Within MS-B86bl, KS₄Se₄ in I-4 (remark: doubtful: the cell and its end members may not have kept one structure) is found to have an energy of mixing from KS8 and KSe8 in the I-4m2 structure of 25.03 meV/atom.